r2SCAN gives ScTi2N2 [R-3m] a D_calc of 4.68 g/cm³, a decomposition energy (negative if stable) of 48 meV atom⁻¹, an E_coh of 6.29 eV per atom and a total density of states (TDOS) at EF of 0.55 per eV per atom. r²SCAN+U+rVV10 predicts that triclinic Co4(HPO2Cl)(H2PO2)3Cl4·4H2O [P1, #1] has an atomic volume of 12.5 Å3/atom.